Task: estimate the DFT (r2SCAN) result for orthorhombic neptunium iridium zinc germanide Np2IrZnGe2 [Pmc2_1].
Answer: E_f -0.64 eV per atom

Q: What does DFT (r2SCAN) give for Cu2MnSn [Fm-3m]?
A: The energy cost of the most favourable interchange of two atoms of different species is 0.55 eV.

Q: What does the study of adsorption in HSE06+D4 (starting from r2SCAN's structures) give for the (100) monoclinic ordered Ba0.5Sr0.5O2 surface [C2/m] (slab: large)?
A: The HSE06+D4 adsorption energy of fluorine is 0.711 eV.

Task: estimate the r2SCAN+rVV10 result for ScZrBi [I4/mmm].
Answer: incompressibility 82 GPa